Crystal & System & Theory & Remark & E$_{vac}$ − E$_{VBM}$ [eV] \\
\hline
Hf1 Se2 & ultrathin sheet & PBE+SOC & - & 5.23 \\
Ge1 Rh1 Sn1 Te6 V1 & ultrathin sheet, +4.8% biaxial strain in its plane & DFT-r2SCAN & doubtful & 5.52 \\
InSe & sheet, -1.5% biaxial strain in its plane & HSE06@PBE & - & 6.47 \\
In4 S1 Se5 & ultrathin sheet & DFT-r2SCAN & - & 6.49 \\
As1 Mn2 P1 S6 & ultrathin sheet, +1.5% biaxial strain in its plane & DFT (LDA) & - & 5.39 \\
Bi2 Te3 & ultrathin sheet, +2% uniaxial strain along a shortest lattice vector & RPBE+D3 & - & 5.31 \\
NbReS4 & sheet & DFT-r2SCAN & - & 5.89 \\
Sb2 Se1 Te2 & ultrathin sheet & DFT-HSE06 & doubtful & 5.75 \\
Hf1 S2 & ultrathin sheet & DFT-PBE & - & 6.44 \\
Mo1 S4 W1 & ultrathin sheet, +0.75% uniaxial strain in its plane, at right angles to a shortest lattice vector & DFT-r2SCAN & - & 5.99 \\
S2 Si1 & ultrathin sheet, on the lattice of GeS2 & PBE+SOC & - & 5.83 \\
Hf1 S4 Zr1 & ultrathin sheet & PBE+SOC & - & 6.38 \\